Calculated properties

Formula; Symmetry; Case; lab value; Functional; Remark; Result
trigonal ZrTa3V8; P3m1; neutral vanadium-site vacancy (site 3 of 4), 36-atom cell, from the pure elements; -; HSE06; doubtful: it includes the strain energy of another functional's geometry; defect formation energy 2.55 eV
Sr2PbO4-type cadmium orthostannate; -; Zn on the Sn site, 1 in 4; -; ωB97X; -; "net spin moment of the cell 2 μB; largest spin moment on one atom 0.344 μB"
SrSnO3; Imma; Ti substituting for Sr, 1 in 8; -; HSE06; -; substitution energy 2.98 eV
La4Pd2Ag5; P2/m; (100) surface, 14.8 Å film; -; r2SCAN; -; work function 3.50 eV
rhombohedral VB3(11-20) surface; R-3m; 5.8 Å film; -; PBEsol; -; density of states within about 0.2 eV of the Fermi level 0.329 states/eV per atom
orthorhombic SrCrMn2F8(100) surface; Cmmm; 7.0 Å film; -; HSEsol; not the ground state; net moment 1.17 μB/atom
trigonal Ag3In4Sn; P3m1; -; -; r2SCAN; doubtful; density of states within about 0.4 eV of the Fermi level 0.355 states/eV per atom
monoclinic ZnMoO4 (zinc molybdate); P2/c; Re on the Zn site, 1 in 4; undoped ZnMoO4 (wolframite, P2/c): band gap = 3.22 eV; HLE16; -; "calculated widest gap near the Fermi level 0.752 eV; calculated gap between filled and empty levels 0.128 eV"
hexagonal Y2NiAs2; P63/mmc; -; -; PBEsol; -; "density of states within about 0.2 eV of the Fermi level 0.287 states/eV per atom; shear modulus (Hill average) 54.37 GPa; Young's modulus (Hill average) 138.8 GPa; elastic constant C11 182.2 GPa; elastic constant C12 80.33 GPa; elastic constant C13 71.77 GPa"
cubic TiIrZnGa; F-43m; Sn on the Ga site, 1 in 8; -; PBEsol; -; substitution energy 1.06 eV
Ta2CrMo2Fe; C2/m; -; -; PBEsol; -; net moment 0.35 μB/atom
orthorhombic Ba2Au3Si; Pmm2; neutral interstitial O atom, 24-atom cell, from the pure elements; -; r²SCAN+rVV10; -; defect formation energy -4.36 eV
monoclinic Mg4ZnCd3Te8; C2; -; -; PBEsol; -; mean electron mass 0.13 m_e
trigonal MgLaPt; P31m; neutral Mg-site vacancy, 27-atom cell; -; r2SCAN; -; "mean outward shift of the defect site's first shell of neighbours 0.009 Å; largest shift of a host atom 0.208 Å"
orthorhombic MgCd2Zn3Te6; Pmm2; neutral Zn-site vacancy (site 3 of 3), 24-atom cell; -; WC; -; calculated gap between filled and empty levels 0.000 eV
monoclinic Sc5Fe(100) surface; C2/m; 15.3 Å film; -; HSE06; doubtful: it includes the strain energy of another functional's geometry; surface energy 1.11 J/m2
orthorhombic PtTe5; Cmmm; -; -; r²SCAN+SOC; -; calculated band gap 0.00 eV
tetragonal Fe5Pt3Pd2(101) surface; P4/mmm; 10.6 Å film; -; HSE06; -; net moment 1.84 μB/atom
cubic LaInF6; Fm-3m; S on the F site, 1 in 24; -; HSE06; -; "calculated widest gap near the Fermi level 2.761 eV; calculated gap between filled and empty levels 2.544 eV; net spin moment of the cell 1 μB; largest spin moment on one atom 0.702 μB"
YAl6; P4/nbm; Zr substituting for Y, 1 in 4; -; MGGAC; -; density of states within about 0.4 eV of the Fermi level 0.265 states/eV per atom
orthorhombic BiPO4 (bismuth(III) phosphate); Cmcm; (100) surface, 3.5 Å film; -; TM; doubtful: it includes the strain energy of another functional's geometry; surface energy 0.51 J/m2
orthorhombic BaZnO2 (barium zincate); Pna21; (100) surface, 12.6 Å film; -; HISS; -; ionization energy 4.12 eV
cubic Sc3InS; Pm-3m; neutral interstitial H atom, 40-atom cell, from the pure elements; -; r2SCAN; -; defect formation energy 0.02 eV
monoclinic LiTlCl4; C2/m; ultrathin sheet, 2 layers; -; r²SCAN+D4; doubtful; hole mass (harmonic mean over directions) 1.520 m_e
YbCrO3; Pnma; F substituting for O (5-fold site), 1 in 24; -; PBEsol; "doubtful; 4f moments left out"; "net spin moment of the cell 24.49 μB; largest spin moment on one atom 2.951 μB"
TiMo3; Immm; (010) surface, 6.6 Å film; -; r2SCAN; -; density of states within about 0.2 eV of the Fermi level 1.258 states/eV per atom
triclinic Ti3Se5; P-1; P on the Se site (site 3 of 5), 1 in 20; -; r2SCAN; -; "lattice constant a 6.227 Å; lattice constant b 7.012 Å; lattice constant c 8.666 Å; mean distance from the doped site to its 4 nearest neighbours 2.470 Å; change in volume per atom -0.501 %"
ZrNbGe2Sb2; P4mm; neutral C interstitial, 24-atom cell; -; r2SCAN; -; largest shift of a host atom 0.167 Å
tetragonal BaMg3La2; P4/mmm; neutral La-site vacancy, 24-atom cell; -; HSE06; -; density of states within about 0.4 eV of the Fermi level 0.869 states/eV per atom
rhombohedral Al2B3P4As(11-20) surface; R3m; 6.9 Å film; -; HISS; -; calculated band gap 1.83 eV
Al4PAsSb2; Pmm2; N substituting for P, 1 in 4; -; r2SCAN; -; "lattice constant a 4.098 Å; lattice constant b 8.205 Å; lattice constant c 5.801 Å; mean distance from the doped site to its 4 nearest neighbours 2.015 Å; change in volume per atom -3.886 %"
hexagonal LaGa3; P63/mmc; neutral La-site vacancy, 24-atom cell, Ga-rich; -; r2SCAN; -; defect formation energy 1.78 eV